tetragonal AgCuHgSiTe4 (I-4) / r2SCAN / computed lowest direct bandgap: 0.189 eV
monoclinic ordered Sc2S0.5Se2.5 (C2/m) / HSE06 (remark: doubtful) / computed lowest direct bandgap: 0.600 eV
trigonal ordered Cs1.5Na0.5Mo0.5W0.5O4 (P3m1), (0001) biaxial strain, ε_∥ = +1%, ε_⊥ = 0 / RS-DDH / computed lowest direct bandgap: 7.996 eV
tetragonal SiS2 (I-42d), +0.5% uniaxial strain along [100] / MN12-SX / computed lowest direct bandgap: 4.319 eV